* CuGaTe4Zn2 (I-42m, #121): r²SCAN+rVV10 electron DOS mass m_de 0.43 m0, effective density of states in the conduction band at 300 K 7.1e+18 cm^-3, energy separation between the two lowest conduction bands 0.61 eV, hole effective mass 0.49 m0, density-of-states mass m_d* for holes 0.93 m0, VB effective density of states at 300 K 2.3e+19 cm^-3
* AgGe2Na5S7 (C2/c, #15): r2SCAN electron DOS mass m_de 0.39 m0, effective density of states in the conduction band at 300 K 6e+18 cm^-3, energy separation between the two lowest conduction bands 0.41 eV, hole effective mass 3.4 m0, density-of-states mass m_d* for holes 3.8 m0, VB effective density of states at 300 K 1.9e+20 cm^-3
* C16H15N3O2S (P-1, #2): r²SCAN+rVV10 electron DOS mass m_de 4.7 m0, effective density of states in the conduction band at 300 K 2.5e+20 cm^-3, energy separation between the two lowest conduction bands 0.16 eV, hole effective mass 1.9 m0, density-of-states mass m_d* for holes 4.9 m0, VB effective density of states at 300 K 2.7e+20 cm^-3
* As2K2NaTl (Ibam, #72): r²SCAN+rVV10 electron DOS mass m_de 0.88 m0, effective density of states in the conduction band at 300 K 2.1e+19 cm^-3, energy separation between the two lowest conduction bands 0.17 eV, hole effective mass 0.92 m0, density-of-states mass m_d* for holes 2.2 m0, VB effective density of states at 300 K 7.9e+19 cm^-3